DFT results

- free-standing Hf0.5Zr0.5O2 slab (parent phase: polar orthorhombic Pca21, orientation: (001), cation layers: 6), polar axis c, Hf and Zr in alternate planes, 1×2 cell, with 2 × (OH⁻ added on the positive face and H⁺ added on the negative face), doped with 1 La for Hf and 1 interstitial H per 53 Å² cell, dopants in the outermost cation layer at the polarization's positive face: r2SCAN on r2SCAN+rVV10 geometries (remark: not checked against measurements) dopant solution energy (H2O and hexagonal La2O3 consumed, monoclinic HfO2 formed) -1.872 eV per La